DFT results

Formula, Symmetry, Case, Method, Remark, Result
BaBiO2I, I4mm, +2.25% shear strain between [100] and [001], HSE06 hybrid DFT, -, computed bandgap 2.92 eV
Ca3Al2As4, C2/c, "(010) biaxial strain, ε = -2.4%", DFT (PBEsol), -, strain energy 10.40 meV per atom; average in-plane stress (tensile positive) -3.097 GPa
KMgSb, P4/nmm, -, SCAN, doubtful: it includes the strain energy of another functional's geometry, ΔHf -0.68 eV atom⁻¹
RbK2I3, P-3m1, -, DFT (PBEsol), -, incompressibility 12 GPa
Ca4H6BrCl, C2/m, "(010) biaxial strain, ε = +0.75%", HSE06 hybrid DFT, -, computed minimum direct band gap 2.794 eV
BaMg2O3, Immm, -, r2SCAN meta-GGA, -, theoretical density 4.915 g/cc; average nearest-neighbor distance ⟨dNN⟩ 2.149 Å; a-axis lattice constant 3.595 Å; b 4.164 Å; c 10.56 Å; mean distance d_avg of the 8 nearest atoms from the Ba site 2.831 Å
CaSe2, I4/mcm, -, PET-OMat-S (machine-learned potential), -, atomic volume 25.0 Å³ per atom
TiIr7, Fm-3m, "(001) biaxial strain, ε = +1%", PET-OMat-S (machine-learned potential), -, atomic volume 14.7 Å³ per atom
HfGaS, P4/nmm, -, DFT (PBEsol), -, (ρλ)_c 52.85 10⁻¹⁶ Ω m²
Ti3MoAl2, P4/mmm, on the lattice of Ti3MoGa2, HSE06 hybrid DFT, -, computed bandgap 0.00 eV
Mg4RhCd, P4/mmm, -, DFT (PBEsol), -, lowest q = 0 optical phonon frequency ν_opt (minus sign if imaginary) 64.20 cm^-1
ScZrPd6, P4/mmm, -, optB88-vdW, doubtful: it includes the strain energy of another functional's geometry, ΔHf -0.87 eV atom⁻¹
Nb4B2SnTe, P-6m2, -1.2% axial strain in the [11-20] direction, DFT (PBEsol), without LO-TO splitting, highest-frequency Γ mode without LO–TO splitting 644 cm^-1
ZnPd2Al4, Cmmm, -, HSE06 hybrid DFT, doubtful: it includes the strain energy of another functional's geometry, ΔHf -0.57 eV atom⁻¹
PdIn, P6_3/mmc, same cell size and shape as AuIn, HSE06 hybrid DFT, without LO-TO splitting, highest-frequency Γ mode without LO–TO splitting 167 cm^-1
BaMgAl, I4/mmm, -1% uniaxial strain along [110], HSE06 hybrid DFT, -, density of electronic states g(E) within roughly 0.2 eV on either side of the Fermi level 0.552 states/eV per atom; strain energy 0.373 meV per atom; uniaxial stress (tension positive) -0.455 GPa